Computed values

Formula & Space group & System & Theory & Remark & Result \\
\hline
isolated neutral Kr–Bi atom pair & - & lowest-energy state found, classical scattering from the repulsive branch, as a function of c.m. collision energy & scalar-relativistic PBE0 & not checked against measurements & cross section for momentum transfer at an energy of 100 eV 5.77 Å²; cross section for momentum transfer at an energy of 300 eV 3.59 Å²; cross section for momentum transfer at an energy of 1000 eV 2.02 Å²; cross section for momentum transfer at an energy of 3000 eV 1.10 Å² \\
V_O defect in amorphous InGaZnO$_4$ with a low density of 4.75 g/cm³ & - & 168-atom supercell, sample 2 & HSE06 (relaxed in HSE06) & a learned potential made the glass; not checked against measurements; the RPA puts such levels lower in energy & E$_C$ − ε(+2/0) with each charge state at its lowest-energy site 0.26 eV \\
a-HfO$_2$/a-In$_3$GaZn$_2$O$_8$ interface with a nearby oxygen vacancy & - & 0.5 Å from interface 1 in a-In$_3$GaZn$_2$O$_8$, coordinated by 1 Ga, 1 Hf and 1 Zn & TASK & one site in one model; a metastable level in HSE06; the glass itself may hold the carrier; the same calculation in HSE06 missed its lab check & E$_t$ − E$_v$ (+1/0), a-In$_3$GaZn$_2$O$_8$ 0.29 eV \\
TiP-type zirconium monoarsenide & P6$_3$/mmc & r2SCAN-relaxed structure & PBEsol + Boltzmann transport with a constant mean free path & the same calculation in r2SCAN missed its lab check & apparent carrier conc. n$_{Hall}$ at 295 K (from magnitude of avg. R$_H$) 0.677 ×10²² cm⁻³; Hall mobility at 295 K divided by the mean free path in nm 3.26 cm2/V·s \\
the gas-phase addition WOF4 + SiH4 → W(SiH3)(OH)F4 & - & - & ωB97X-D3(BJ) & - & reaction entropy change ΔS at 298 K and a pressure of 1 bar -120.3 J/(mol K); ZPE contribution to the enthalpy of reaction 11.9 kJ mol⁻¹ \\
gallium phosphide & - & substitutional tungsten on the gallium site (WGa), N$_{defect}$ = 1e20 cm^-3, charge state -1, free-carrier scattering omitted & r2SCAN + T-matrix and Boltzmann transport & this method missed its lab check on dopants that give free carriers; the defect's scattering is probably a little low & mean defect scattering rate of 0.5 THz phonons 0.027 ns⁻¹; mean defect scattering rate of 1 THz phonons 0.50 ns⁻¹; mean defect scattering rate of 1.5 THz phonons 3.4 ns⁻¹; mean defect scattering rate of 2 THz phonons 20 ns⁻¹; mean defect scattering rate of 3 THz phonons 53 ns⁻¹ \\
N2 adsorbed on Si-terminated tetragonal MoSi2(112) precovered with 9.7 N per nm² & - & 1.24 nm² cell & RPBE//rev-vdW-DF2 & the same calculation in rev-vdW-DF2 missed its lab check on clean surfaces; the surface itself rearranges; the layer has a lower arrangement that the search missed; may include a further rebuilding of the surface & E$_{ads}$ (negative if bound) 0.21 eV; change in adsorption energy relative to the clean surface (positive = weaker binding) 0.15 eV \\
α-PbO$_2$-structured TiO$_2$ with 2 Sc_Ti and 1 W_Ti substitutions in 8 formula units & - & most stable configuration found, fully relaxed cell & DFT (LDA) & the same calculation in r2SCAN+rVV10 missed its lab check; these methods wrongly put other TiO2 phases below rutile; the α-PbO2-type cell's phonons weren't tested & total energy referenced to the rutile polymorph -58.8 meV per formula unit \\
amorphous In-Ga-Zn oxide (In:Ga:Zn = 1:2:1) & - & O atom (bonded to 3 Ga; 2.64 Å from the defect) at interstitial H (charge +1; as a hydroxyl; nearest metals Ga at 2.5 Å, Ga at 2.5 Å, In at 2.6 Å, Ga at 2.9 Å and Ga at 3.3 Å) & DFT (r2SCAN) & not checked against measurements; a learned potential made the glass; without the cell's charged background, about 0.2 eV higher per unit of positive charge; with the core hole its sign may differ & O 1s binding energy shift without final-state effects, relative to the O average in the defect-free film 0.30 eV; O 1s binding energy shift in the initial-state approximation, relative to the same atom without the defect 0.10 eV \\
single Cu adatom at a type-A step edge (square microfacet) of Rh(111) & - & - & transition-state theory on RPBE with PBEsol's prefactor & the same calculation in r2SCAN+rVV10 missed its lab check on barriers; only a scale, as the barrier is under 3 kT & single-path rate of terrace migration by hopping at 250 °C 2.3e+11 s⁻¹; single-path rate of terrace migration by hopping at 400 °C 3.7e+11 s⁻¹ \\
bare α-Al2O3(0001) & - & ordered monolayer of the alcohol C18H38O (R-OH → RO* + H*, R = octadecyl, H* on a surface anion), 2.56 molecules per nm², 1 per cell & rev-vdW-DF2 & this kind of calculation missed its lab check; such changes were mostly too negative & Φ$_{coated}$ − Φ$_{uncoated}$ (step in E$_{vac}$ at zero band bending) 0.33 eV \\
Si(100)-(2×1), with one Cl on each dimer atom & - & etch step (*Ge)2SiCl2 → the surface without it + SiCl2(g) (SiCl2 leaving; once the site has reacted with 1 Cl2; Ge in place of two of the site's Si neighbours), 1.18 nm² cell & HSE06-D3(BJ)//r2SCAN+rVV10 & r2SCAN+rVV10 missed its lab check on barriers; a lower path may exist; includes the strain of a crowded layer & activation energy 1.17 eV; activation energy of the reverse reaction, measured from the adsorbed products 0.14 eV; E$_a$,overall (largest rise from any state to a later one, incl. desorption) 1.46 eV \\
amorphous Si3N4 with 4.3 NH2 and 4.3 NH per nm² & - & reaction N-H* + Hf(MeCp)2Me(OMe) → N-Hf(MeCp)2(OMe)* + CH4 (Hf(MeCp)2Me(OMe) = methoxo(methyl)bis(methylcyclopentadienyl)hafnium) at a full inhibitor layer of butanal (bound by butanal → C4H8O*; 0.9 per nm²), 1.16 nm² cell & HSE06-D3(BJ)//r2SCAN+rVV10 & not checked against measurements; its edge-sharing tetrahedra may be unusually reactive; one patch of a glass that a learned potential made; the slab has a lower form & apparent activation energy relative to the separated reactants -0.13 eV; activation energy E$_a$ referenced to the adsorbed state 1.08 eV; ΔE$_{TS}$ = E$_{TS}$(with inhibitor) − E$_{TS}$(without inhibitor), best site on each surface -0.05 eV; reaction energy with the products still adsorbed, referenced to the separated reactants -2.01 eV; reaction energy including product desorption, relative to the separated reactants -1.92 eV \\
isolated slab with 5 metal-atom layers built from bulk ferroelectric Pca21 ZrO$_2$ in the (111) orientation & - & c as the polar axis, uptake of 1 NH$_3$ per surface in a 46 Å² cell & one-shot HSE06 on r2SCAN+rVV10 orbitals and geometries & not checked against measurements & energy of the uncleaved crystal above the bulk monoclinic phase (space group P21/c) 62.4 meV per cation \\
monoclinic HfO2 & P21/c & interstitial N, in its lowest form at each charge & DFT (r2SCAN) & not checked against measurements & algebraically smallest eigenvalue of P$_{ij}$, the elastic dipole tensor, in the +1 charge state with E$_F$ at the valence-band edge (positive if the crystal expands) -1.1 eV; intermediate principal value of the elastic dipole tensor (positive = expansive) for charge state +1, Fermi level at the VBM 5.9 eV; most positive principal value of the elastic dipole tensor for charge state +1, Fermi level pinned at the VBM (positive for an expansive defect) 10.7 eV \\
gas-phase reaction AlCl2(hfac) → AlCl2 + hfac & - & hfac: hexafluoroacetylacetonato & CCSD(T)//PBE0-D3(BJ) & not checked against measurements & bond dissociation energy at 298 K (as an enthalpy) 574.2 kJ mol⁻¹ \\
a-C:H with 36 at.% H (modeled as C$_{96}$H$_{54}$) & - & one HF molecule, lowest-energy interstitial site of one cell, centre 2.1 Å from the nearest pristine host atom, shortest contact with the host H···C 1.95 Å & r2SCAN on r2SCAN+rVV10 geometries & not checked against measurements; the glass is a bond-switching model & ΔE$_{sol}$ (free gas → dissolved state, negative if exothermic) -0.29 eV \\
amorphous SiOCN with 11% H (modelled as Si40O40N18C10H14) & - & reaction Si-C + H2 → Si-H + H-C of one molecule with one Si-C bond, at one 1.98 Å bond picked for a low product, with the attacked Si bonded to 3 O and 1 C, and the leaving C to 2 H and 2 Si at angles of 101°, 102° and 140° to the bond & r2SCAN+rVV10 & the glass is a bond-switching model & ZPE correction to the energy of the unreacted molecule next to the bond (relative to the free gas and bare glass) 0.03 eV; ZPE correction to ΔE$_{rxn}$ (relative to the separated gas molecule and glass) 0.27 eV \\
the reaction CCCCC* → CCCC* + C* on Ru(10-15) & - & - & RPBE//rev-vdW-DF2 & - & activation energy (E$_a$) relative to the adsorbed reactant state 1.09 eV \\
gaseous PtO(OH)2 & - & name: dihydroxooxoplatinum & binary-encounter-Bethe (BEB) theory on Hartree-Fock orbitals with an ωB97M-V threshold & not checked against measurements; Hartree-Fock's electronic state may differ from DFT's & total electron-impact ionization cross section at the peak 9.54 Å²; electron ionization (EI) cross-section peak energy 96 eV \\
AbA CaC AbA-stacked WSe$_2$/MoSe$_2$/WSe$_2$ heterotrilayer & - & anion positions in capital letters, lowest plane first, strained to remove the lattice mismatch & r2SCAN+rVV10 & not checked against measurements & theoretical energy gap 1.2 eV \\
gas-phase reaction Cu(acac)(SMe2) → Cu(acac) + Me2S & - & acac: acetylacetonato & PBE0-D3(BJ) & this method missed its lab check & bond dissociation energy at 298 K (as an enthalpy) 130.4 kJ mol⁻¹; molar reaction entropy Δ_rS_m at 298 K and 1 bar 150 J/(mol K) \\
Ga-doped m-ZrO$_2$ (P21/c), 6.25 cat% Ga, with 1.56% compensating O vacancies & - & in-plane cell vectors of the polar phase's (111) plane scaled by +3% biaxial strain, own orientation of lowest energy, one special quasi-random Zr$_{30}$Ga$_2$O$_{63}$ cell & DFT (LDA) & not checked against measurements & shortest pseudocubic lattice parameter 4.945 Å; intermediate pseudocubic lattice parameter 5.101 Å; largest pseudocubic lattice parameter 5.288 Å \\
bare MgO(100) & - & surface O atom (bonded to 5 Mg, and to C of the adsorbate; 0.1 Å above the adsorbate-free surface's top heavy atom) beside intact adsorbed CF2, coverage 0.71 per nm² & r2SCAN ΔSCF on r2SCAN+rVV10 geometries & its lab check passed, but had no case like this; at best metastable, as a reacted form is lower & O 1s XPS peak position on a binding-energy scale zeroed at the adsorbate-free surface's vacuum level and calibrated with one measured line 536.33 eV; O 1s BE shift from the substrate signal 2.46 eV; O 1s core-level shift excluding final-state screening, relative to the same line of the substrate 2.10 eV; O 1s final-state shift vs. the substrate line 0.36 eV \\
As-doped 4H-SiC (P6₃mc, 1.0×10²¹ cm⁻³, 2.08% of Si sites substituted) & - & periodically repeated neutral dopants, k site coordinated by 4 C, r2SCAN lattice constants of the pristine host, site symmetry 3m, no SOC & LAK on r2SCAN geometries & not checked against measurements; another form is close in energy, and other methods may prefer it & shift of the lowest split CBM level upon doping -0.130 eV; unfolding weight of the lowest-energy CBM sublevel 24 %; dopant-induced shift of the second-lowest CBM sublevel -0.061 eV; spectral weight of the second-lowest sublevel of the split CBM 72 % \\
amorphous SiO$_2$ with 4.1 OH per 100 Å² of surface & - & reaction O-H* + Ru(tmm)(CO)3 → O-Ru(CO)3(tmm·H)* (Ru(tmm)(CO)3 = tricarbonyl(trimethylenemethane)ruthenium) at a full inhibitor layer of benzotriazole (bound by benzotriazole + OH* → C6H4N3* + H2O; 2.1 per nm²), less one molecule per cell,, surface cell area 1.45 nm², p = 10 Pa & transition-state theory on rev-vdW-DF2//r2SCAN+rVV10 & not checked against measurements; a lower path may exist; one patch of a glass that a learned potential made; the reference layer relaxed to a lower form; the slab has a lower form; with estimated vibrations & activation energy of the reaction from the adsorbed state, from the local Arrhenius slope at 250 °C 1.47 eV; common logarithm of the forward reaction rate coefficient (per second, from the adsorbed state) at 250 °C -1.2; lg(k$_{rev}$/s⁻¹), T = 250 °C 0.2; log10 of the site-normalised forward rate (s⁻¹) at 250 °C, reverse step neglected -9.3 \\
amorphous In-Zn oxide (In:Zn = 1:1) & - & O atom (bonded to 4 In; 3.05 Å from the defect) at an O vacancy (charge +2; the missing O was bonded to 2 In and 2 Zn; nearest metals Zn at 2.1 Å, In at 2.3 Å, In at 2.5 Å, Zn at 3.0 Å and Zn at 3.1 Å) & DFT (r2SCAN) & not checked against measurements; a learned potential made the glass; without the cell's charged background, about 0.2 eV higher per unit of positive charge; with the core hole its sign may differ & O 1s binding energy shift without final-state effects, relative to the O average in the defect-free film 0.31 eV; O 1s binding energy shift in the initial-state approximation, relative to the same atom without the defect 0.06 eV \\
decomposition of surface-bound HCOOH to surface-bound CHOH and O on Mo(110) with 7.1 coadsorbed F atoms per nm² & - & A = 1.12 nm² & RPBE//rev-vdW-DF2 & the layer rearranges into a higher form than its reference, and a lower one may exist; the barrier may be too high, as the path starts above the reactants' lowest state & activation energy (E$_a$) relative to the adsorbed reactant state 0.22 eV; reverse E$_a$ relative to isolated adsorbed products 0.80 eV \\
bare Pt(111) & - & MoO2Cl2 adsorbed on a full inhibitor layer of ethanol (bound by EtOH → C2H5O* + ½ H2; 4.2 per nm²), less one molecule per cell,, 1.67 nm² cell & transition-state theory on rev-vdW-DF2//r2SCAN+rVV10 & not checked against measurements; with estimated vibrations & activation energy of non-dissociative desorption at 400 °C (Arrhenius) 0.63 eV; base-10 logarithm of the rate constant for desorption of the intact molecule in s⁻¹ at 250 °C 10.8; base-10 logarithm of the rate constant for desorption of the intact molecule in s⁻¹ at 400 °C 12.2; base-10 logarithm of the rate constant for desorption of the intact molecule in s⁻¹ at 550 °C 13.0 \\
H2 adsorbed on fluorinated rutile TiO2(110), with 5.2 terminal F and 5.2 bridging F per nm² & - & coverage 0.87 per nm², intact & rev-vdW-DF2//r2SCAN+rVV10 & not checked against measurements; depends on the slab's thickness; the surface is metastable, as it has a lower form & adsorption energy E$_{ads}$ (negative = exothermic) -0.05 eV \\
cassiterite (tin dioxide) & - & substitutional yttrium on the tin site (YSn), energetically preferred configuration in each charge state & hybrid DFT (HSE06) & the supercell may bias an open shell's anisotropy; not checked against measurements & ε(+1/0) − E$_{VBM}$ at ΔV/V = -1.5% (hydrostatic) 0.303 eV; ε(+1/0) − E$_{VBM}$ at ΔV/V = +1.5% (hydrostatic) 0.320 eV; (+1/0) charge transition level above the VBM at -2% biaxial strain in the (001) plane 0.331 eV; (+1/0) charge transition level above the VBM at +2% biaxial strain in the (001) plane 0.324 eV; CTL (+1/0) referenced to the valence band edge at -1% strain, uniaxial loading along [100] 0.314 eV; CTL (+1/0) referenced to the valence band edge at +1% strain, uniaxial loading along [100] 0.312 eV \\
pristine NiAl(110) & - & surface Al atom (bonded to 6 Ni and 4 Al, and to Br of the adsorbate; level with the adsorbate-free surface's top heavy atom) beside reacted HBr (split into Br (on Al and Ni) and H (on Ni)), areal coverage of 1.08 per square nanometer & r2SCAN ΔSCF on r2SCAN+rVV10 geometries & its lab check passed, but had no case like this; other products may be lower & Al 2p3/2 BE shift from the substrate signal 0.40 eV; Al 2p3/2 core-level shift excluding final-state screening, relative to the same line of the substrate 0.56 eV; Al 2p3/2 final-state shift vs. the substrate line -0.16 eV \\